cubic NaTe2O6 [Fd-3m] by DFT (r2SCAN) => heat of formation -1.12 eV per atom
BiNbO4 [Pnna] by MACE-MPA-0+D3(BJ) (machine-learned potential) => heat of formation -2.27 eV per atom
CSiO4 [Cmmm] by RPBE (remark: doubtful: it includes the strain energy of another functional's geometry) => heat of formation -0.58 eV per atom
trigonal Hg3Cd2MgS6 [P3m1] by DFT (r2SCAN) => heat of formation -0.63 eV per atom